Computed values

Task: estimate the r²SCAN+rVV10 result for IrSCl (space group P3m1).
Answer: energy above hull 47 meV/atom, cohesive energy 4.58 eV/atom, density 7.39 g/cm³ and formation energy with spin-orbit coupling -0.571 eV/atom